Task: estimate the r²SCAN+rVV10 result for LaPtTe (C2/m).
Answer: ε′(633 nm) 15 and imaginary relative permittivity (2nk) at 633 nm 13

Q: What does r2SCAN meta-GGA give for Au5AgPd6 (Cmmm)?
A: The ε′(633 nm) is -9.9 and the imaginary relative permittivity (2nk) at 633 nm is 17.